r2SCAN with a full core hole gives an O atom (of a hydroxyl; neighbours Zn at 1.94 Å (which has 4 O), Zn at 2.08 Å (4 O), Zn at 2.20 Å (4 O); H at 0.968 Å; 0.97 Å from the defect) at interstitial H (charge +1; as a hydroxyl; nearest metals Zn at 2.3 Å, Zn at 2.4 Å, Zn at 2.4 Å, Zn at 2.6 Å and Ga at 3.6 Å) in amorphous Ga-Zn oxide (Ga:Zn = 1:1) (1 eV broadening, energy scale calibrated to ZnO's measured peak) (remark: not checked against measurements; a learned potential made the glass) an absolute height of the 1st of 2 peaks in the oxygen K-edge absorption spectrum of 1.44 Mb and an O K-edge XAS peak cross-section (peak 2 of 2) of 0.56 Mb. LC-ωPBE-D3(BJ)/SMD//B3LYP-D4 gives the NH₃-promoted aqueous-phase hydrolysis of the Sn-O linkage in the Sn(OH)₃-OSn(OH)₃ cluster representing SnO₂ (hydrolytic pathway, 1 M etchant, 3 added explicit waters) (remark: this method missed its lab check; the change with temperature is unreliable; the metal has fewer neighbors than in many solids, so may react far more easily than its film; the metal may hold too few waters; ωB97M-V's barriers on metals are below measured ones; forms with a further bridge, which can be much lower, were left out) a decadic logarithm of the Eyring–Polanyi rate per bond in s⁻¹ at 80 °C with etchant at 1 mol dm⁻³ of 5.7. ωB97M-V//ωB97X-D3(BJ) gives the prereaction complex for the ligand exchange WHBr₄(g) + AlH₃(g) → WH₂Br₃(g) + AlH₂Br(g) (multiplicity = 2) (remark: not checked against measurements; strong spin-orbit coupling is left out) a H − H(separated reactants) at 298 K of -107.8 kJ mol⁻¹. B2GP-PLYP-D3(BJ)//ωB97X-D3(BJ) gives the gas-phase dissociative electron attachment e⁻ + Co(EtCp)F → Co(EtCp) + F⁻ (remark: not checked against measurements) a 0 K thermochemical threshold energy of 1.73 eV. ωB97X-D3(BJ) gives the gas-phase ligand-exchange TS for HfH₂(CH₃O)₂ + SiH₄ → HfH₃(CH₃O) + SiH₃OCH₃ (singlet reaction channel) an imaginary-mode wavenumber (magnitude) of 257 cm^-1, a Hf···Si separation in the additional bonding contact between the reactants of 3.10 Å, a Mayer bond order for the additional inter-reactant Hf-Si bond of 0.18 and a q_Hirshfeld (first reactant fragment) of 0.10 e. CCSD(T)//ωB97X-D3(BJ) predicts that the removal of C₆H₆ from gaseous Mo(C₆H₆)(CO) to leave Mo(CO) (remark: not checked against measurements; some of this molecule's thresholds have a large triples correction) has a dissociation energy at 0 K of 3.03 eV. RPBE on r2SCAN+rVV10 geometries gives a shorted FeCAP made of (001)-oriented Pca21 Hf₀.₅Zr₀.₅O₂ and Mo(110) electrodes (8 cation planes thick, ordered alloy, bcc Mo strained to fit the film, single domain, polarization counted from cubic fluorite, with In in place of all the outermost cations and 1/2 O removed for each outermost cation at its top interface, polarized away from the top interface) (remark: the same calculation in HSE06 missed its lab check; an interface reacted) a Schottky barrier for electrons Φ_Bn (P away from the contact) of 3.03 eV, an n-type SBH (polarization into the interface) of 1.24 eV, a hole Schottky barrier height with polarization pointing away from the interface of 1.00 eV and a hole SBH at the interface on the head side of the polarization vector of 2.79 eV. DD-PBE0 on HSE06 geometries predicts that Sc on Hf's site next to Y on Hf's site in monoclinic HfO2 [P21/c] (charge -1, spin 1/2, about C1 symmetry, nucleus: Hf with 7 O at 2.02 to 2.21 Å, 2.17 Å from the atom with the most spin) (remark: this charge is never the stable one) has a net spin within the atom's Voronoi cell of -0.014 electrons.